{"compound": "La2Pt4CuGa3", "space_group": "P-4m2", "method": "r2SCAN", "real part of the dielectric function at 633 nm": -6.5, "imaginary part of the relative permittivity at 633 nm": 16}